Simulation summary

crystal	symmetry	case	functional	remark	result
parallel bilayer of GaSe-type AlS on H-MoTe2 with its upper layer shifted 5/6 of the cell's long diagonal from AbA AbbA stacking	-	sites lettered from the bottom, anions in capitals, strained to a common lattice, AbA BccB is at 1/3	r²SCAN+rVV10	not checked against measurements	energy relative to AbA BccB stacking 42.05 meV per unit cell; vertical distance between the nearest atomic planes of adjacent layers 3.802 Å; electrostatic potential offset between vacuum plateaus (top minus bottom) 52.2 mV
CO* on N-precovered Ru(0001), 5.9 N nm⁻²	-	supercell area of 1.02 nm²	rev-vdW-DF2	-	q_Bader(ads) -0.16 e; Δφ on adsorption 0.12 eV; maximum harmonic vibrational wavenumber of the adsorbate 1992 cm-1
Pca21-phase ZrO₂ with Si on 6.25% of cation sites, the Si dopants taking adjacent cation planes normal to the polar phase's c axis in succession	-	no applied stress, Zr₃₀Si₂O₆₄ model cell, single-domain crystal, axis convention: 1 the longest axis, 3 parallel to P on the fluorite-referenced branch	DFT-PBEsol	not checked against measurements	piezoelectric stress coefficient e33 -1.22 C m⁻²; piezoelectric stress coefficient e31 -1.25 C m⁻²; piezoelectric stress coefficient e32 -1.91 C m⁻²; piezoelectric stress coefficient e15 -0.16 C m⁻²; piezoelectric stress coefficient e24 0.77 C m⁻²
amorphous 10:1:1 indium-gallium-zinc oxide	-	O atom (bonded to 3 In; to 4 In without the defect; 3.33 Å from the defect) at an O vacancy holding one H (charge -1; as H on metal; the missing O was bonded to 3 In; nearest metals In at 2.1 Å, In at 2.2 Å, In at 2.3 Å, In at 2.6 Å and In at 3.6 Å)	DFT-r2SCAN	not checked against measurements; a learned potential made the glass; it may ionize in a larger cell; metals trap two of the electrons, and in HSE06 such forms are almost never as stable as charge +1; without the cell's charged background, about 0.2 eV higher per unit of positive charge; with the core hole its sign may differ	ΔE_B(O 1s, initial state) with respect to the pristine-film O average -0.49 eV; O 1s binding energy shift without final-state effects, relative to the same atom in the absence of the defect -0.61 eV
(100)-oriented silicon with 10.2 × 10¹⁴ chlorine atoms/cm² added to its bare p(2×2) asymmetric-dimer surface	-	one impact of a neutral 25 eV Ar atom, incident along the normal, on a line that passes 1.55 Å from Cl 0.7 Å below the top and 1.81 Å from Cl 1.9 Å below the top, slab at 0 K, at the moment of the greatest force on the projectile	r²SCAN molecular dynamics	one trajectory, not a mean	force acting on the projectile 15.6 eV/Å; r_NN(projectile–Cl) 1.92 Å; projectile depth d below the host's uppermost atom (d < 0 above it) 1.09 Å; E_kin,proj 11.11 eV
gaseous B(CO)⁻	-	triplet, anion of: carbonylboron	r²SCAN-D4//ωB97X-D3(BJ)	the singlet is spin-contaminated, so the true gap is probably about twice this	electronic energy of the singlet state with respect to the triplet state 0.16 eV
indium gallium zinc oxide (ZnInGaO₄)	R3m	lithium atom occupying a gallium lattice site, modeled as ordered, q = -2 defects at 1E20/cm³, no phonon scattering by electrons or holes	r²SCAN + T-matrix and Boltzmann transport	this method missed its lab check on dopants that give free carriers; the defect's scattering is probably a little low; the real, disordered material conducts heat much less well	mean phonon-defect scattering rate τ⁻¹ at a frequency of 0.5 THz 0.047 ns⁻¹; mean phonon-defect scattering rate τ⁻¹ at a frequency of 1 THz 0.73 ns⁻¹; mean phonon-defect scattering rate τ⁻¹ at a frequency of 1.5 THz 3.9 ns⁻¹; mean phonon-defect scattering rate τ⁻¹ at a frequency of 2 THz 29 ns⁻¹; mean phonon-defect scattering rate τ⁻¹ at a frequency of 3 THz 34 ns⁻¹; mean phonon-defect scattering rate τ⁻¹ at a frequency of 4 THz 41 ns⁻¹
H-covered Si(001)-2×1, with its top layer of Ge	-	reaction H* + H* → H2(g) (recombinative desorption) with one atom from each of two neighbouring top atoms that aren't dimerised (GeH-H and GeH-H), 2.36 nm² supercell	transition-state theory on RPBE//r²SCAN+rVV10	r2SCAN+rVV10 missed its lab check on barriers; a lower path may exist	log10(k/s⁻¹) at 400 °C -0.1; log10(k/s⁻¹) at 600 °C 3.2; log10(k/s⁻¹) at 800 °C 5.3; log10(k/s⁻¹) at 1000 °C 6.7